Simulation summary

DFT-r2SCAN run on AuSb (Fm3̄m, no. 225), wavelength: 633, thickness: 10 finished: b* component in CIE L*a*b* color space = -5, CIELAB chroma = 7, solar absorptance αs (flat surface) = 16 %, light transmittance τv of a layer of thickness 10 nm under daylight illumination = 17 %, width of the hyperbolic energy window = 0.00 eV, reflectance contrast between polarisations at 633 nm = 0 points
DFT-HSE06 run on Ag₂BeSnSe₄ (I4̄, no. 82) finished: volume = 24.6 Å3/atom
r2SCAN with independent particles and HSE06's gap, where absorption reaches 1 per μm run on Ba₃Ta₂O₈ (R3̄m, no. 166), gap: HSE06, wavelength: 420, thickness: 500 (remark: by direct transitions alone, 0.27 eV above the indirect gap) finished: photon energy at α = 1 × 10⁴ cm⁻¹ = 6.35 eV
DFT (LDA) run on Sc₄BS₃ (R3̄m, no. 166) finished: net magnetization = 0.00 μB/atom